When a C-on-Zn substitution (CZn) in zinc-blende ZnTe is calculated with DD-RSH-CAM, the dNN(C–Te) at q = +2 is 2.24 Å, the carbon displacement from the lattice site in the +2 charge state is 0.03 Å, the dNN(C–Te) at q = +1 is 2.30 Å, the carbon displacement from the lattice site in the +1 charge state is 0.02 Å, the dNN(C–Te) at q = 0 is 2.36 Å and the carbon displacement from the lattice site in the 0 charge state is 0.08 Å.